- ZrNiGe half-Heusler, temperature: 300, grain: 20: r²SCAN+rVV10 lattice contribution to the thermal conductivity at 300 K, maximized over direction (Boltzmann equation, r2SCAN functional) 21.38 W/(m·K), isotropic average of the lattice thermal conductivity tensor at 300 K without isotopic disorder (phonon Boltzmann equation, r2SCAN meta-GGA) 25.43 W/(m·K), 4-phonon to total scattering rate ratio for heat-carrying modes (phonon BTE, r2SCAN, 300 K) 5.2 %, phonon mean free path at 50% cumulative lattice thermal conductivity at 300 K (BTE, r2SCAN) 46.7 nm, a-axis lattice thermal conductivity at 300 K (r2SCAN, phonon BTE) 21.38 W/(m·K), BTE-calculated b-direction phonon thermal conductivity κph at 300 K in r2SCAN 21.38 W/(m·K)
- Li3Nb3MoRu4Ge4 [Cm]: HSE06 average volume per atom 14.4 Å³/atom
- NaLi2In3Se3S3 [I212121]: HSE06 electron complexity factor (HSE06) 0.9, effective mass m* of electrons along the axis of smallest mass from the HSE06 hybrid functional 0.28 m_e, me* (HSE06, heaviest direction) 0.30 m_e, minimum same-k energy spacing from the lowest conduction band to the next near the conduction band minimum in HSE06 0.71 eV, assured n-type complexity factor calculated with the HSE06 hybrid functional 0.9, assured electron DOS mass mde calculated with the HSE06 hybrid functional 0.28 m_e
- Na2Ni5O10 [C2/m]: r²SCAN+U average volume per atom 11.3 Å³/atom
- WO3 (tungsten trioxide) [P6], (12-30) facet: r²SCAN+U (remark: perhaps lowered by a distortion) surface energy per unit area 0.50 J/m^2
- ordered NaIn0.5Al0.5Sn2 [P2_1], (110) facet: r²SCAN+rVV10 surface energy per unit area 0.62 J/m^2
- Hg2GaTe3I [P21], temperature: 300: r²SCAN+rVV10 lattice thermal conductivity κL in the c direction at 300 K from the phonon BTE with the r2SCAN functional 0.60 W/(m·K)
- Si13As9 [P2/m]: r²SCAN bulk modulus B 24 GPa
- SrScCrO4 [Pnma]: r²SCAN (remark: the magnetic order is undecided) highest magnetic moment on any atom 2.46 Bohr magnetons, magnetisation μ0M 0.43 T, energy of the lowest non-ferromagnetic order relative to the ferromagnetic state -0.1 meV per magnetic atom
- BeSiB2As4 [I-4], temperature: 300: r²SCAN lattice contribution to the thermal conductivity at 300 K, maximized over direction (Boltzmann equation, r2SCAN functional) 164.37 W/(m·K), isotropic average of the lattice thermal conductivity tensor at 300 K without isotopic disorder (phonon Boltzmann equation, r2SCAN meta-GGA) 159.62 W/(m·K), 4-phonon to total scattering rate ratio for heat-carrying modes (phonon BTE, r2SCAN, 300 K) 8.5 %, phonon mean free path at 50% cumulative lattice thermal conductivity at 300 K (BTE, r2SCAN) 400.4 nm, a-axis lattice thermal conductivity at 300 K (r2SCAN, phonon BTE) 164.37 W/(m·K), BTE-calculated b-direction phonon thermal conductivity κph at 300 K in r2SCAN 164.37 W/(m·K)
- AgTe [Fm-3m], (100) facet: r²SCAN+rVV10 surface energy per unit area 0.45 J/m^2
- 1T-tin disulfide, (0001) facet: r²SCAN+rVV10 surface energy per unit area 0.14 J/m^2
- K2AuAl3Te6 [Ibam]: r²SCAN E_f -0.72 eV/atom
- CuTaO3 [C2/m]: r²SCAN+U shear elastic modulus 25 GPa, modulus of elasticity 67 GPa
- PbSnS2 [Pmc2_1]: HSE06+D3 E_f -0.57 eV/atom
- Li4Cu2Te3 [P-3m1], (01-11) facet: r²SCAN+D4 surface energy per unit area 0.26 J/m^2
- GdAu3O6 [P6_3mc]: r²SCAN ρ_calc 9.73 g/cm^3, E_hull (compound itself excluded from the hull) -25 meV per atom, cohesive energy of the solid 4.25 eV/atom
- Sr3Ta2O8 [I41/a]: r²SCAN bulk modulus B 117 GPa
- Y2ScN3 [P-3m1]: r²SCAN average volume per atom 13.6 Å³/atom
- Li5AgB6C6 [R-3m]: r²SCAN magnetic moment per atom 0.00 μB/atom
- InAl4BiSb4 [R3m]: HSE06+D3 magnetic moment per atom 0.00 μB/atom
- Sr4SnTe5 [R-3m]: r²SCAN+rVV10 shear elastic modulus 23 GPa, modulus of elasticity 58 GPa
- BaSrSn [Pnma], temperature: 300: Boltzmann equation in r²SCAN lattice thermal conductivity (κxx + κyy + κzz)/3 at 300 K in r2SCAN 1.04 W/(m·K), worst-direction phonon thermal conductivity kph at 300 K (Boltzmann transport, r2SCAN) 0.91 W/(m·K), κph anisotropy ratio (max/min, 300 K, r2SCAN-BTE) 1.22, average phonon linewidth-to-frequency ratio at 300 K from the Boltzmann transport equation with r2SCAN 1.80 %, off-diagonal fraction κOD/κL at 300 K (BTE, r2SCAN) 9.35 %
- Zn4TeO7 [F-43m]: r²SCAN magnetic moment per atom 0.00 μB/atom
- GaAl3Se6 [P6]: r²SCAN average volume per atom 50.9 Å³/atom
- Cs2ZrTe3 [P2_1/c]: r²SCAN average volume per atom 42.9 Å³/atom
- BiGaGe2Te6 [R3], temperature: 600, bands: hse06, carriers: holes, doping: 19: AMSET without the carriers' screening of phonons (r²SCAN's bands fitted to HSE06's, with spin-orbit coupling) p-type Seebeck coefficient S (10¹⁹ cm⁻³, 600 K, AMSET) 423 μV K⁻¹
- CaNpO4 (calcium neptunate) [Cmmm], temperature: 300: Boltzmann equation in PET-OMat, on a structure that the potential relaxed and DFT didn't mean phonon thermal conductivity κph at 300 K from the Peierls-Boltzmann equation with a learned interatomic potential 8.70 W/(m·K), highest principal lattice thermal conductivity at 300 K from the Peierls–Boltzmann equation with a machine-learned force field 15.31 W/(m·K), smallest principal value of the MLIP-based BTE lattice thermal conductivity tensor at 300 K 4.27 W/(m·K), lattice thermal conductivity anisotropy ratio κ_max/κ_min at 300 K (BTE, machine-learned potential) 3.59, average lattice thermal conductivity without isotope scattering at 300 K from the Boltzmann transport equation with a machine-learned interatomic potential 8.72 W/(m·K), average phonon linewidth-to-frequency ratio at 300 K from the Boltzmann transport equation with a machine-learned interatomic potential 2.60 %
- BiTiWO6 [R3]: r²SCAN, from the optical spectrum ħω_p (Drude) 3.31 eV
- GeS [C2/m]: r²SCAN+rVV10 ρ_calc 3.55 g/cm^3, cohesive energy of the solid 3.80 eV/atom, D(EF) 0.027 per eV per atom [expt.: GeS (Pnma): cohesive energy = 715 kJ/mol (heats of formation); GeS (amorphous): density = 3.31 g/cm³ (freshly precipitated powder)]
- Zr6TaSbO17 [Ima2], (811) facet: r²SCAN surface energy per unit area 1.44 J/m^2
- Sc2Ge2O7 (scandium pyrogermanate) [P4_32_12]: r²SCAN+rVV10 E_f -2.81 eV/atom